First-principles data

optB86b-vdW predicts that WHfCN in P31m, No. 157 (remark: doubtful: it includes the strain energy of another functional's geometry) has an energy of mixing from HfWN2 and HfWC2 in the P-6m2 structure of -77.78 meV/atom.